We ran PBEsol on the band of the Hf-O stretch of OH bonded to Hf and Ta (mixed with the Ta-O stretch of OH bonded to Hf and Ta; one mode per cell) at the reacting site after the step Ta-O-H* + HfCl4 → Ta-O-HfCl3* + HCl (earlier: TaCl5 binds at O-H and loses Cl as HCl, then H2O replaces the grafted group's Cl with OH, releasing HCl (four times)) on α-cristobalite SiO2(101) with 4.9 single silanols per nm² (1.6 nm² cell) (remark: not checked against measurements; the product may have lower forms; rough, from few k-points) and found that its infrared intensity (per cell, summed over both in-plane directions) is 27 km/mol.